InGaZnO4 (amorphous, low density, 4.75 g/cm³), O atom (bonded to 2 In and 2 Ga at 1.88 to 2.27 Å), defect-free, quenched sample 3 by HSE06 on r2SCAN geometries (remark: such values missed their lab check; a learned potential made the glass) -> ¹⁷O quadrupolar coupling constant C_Q 2.55 MHz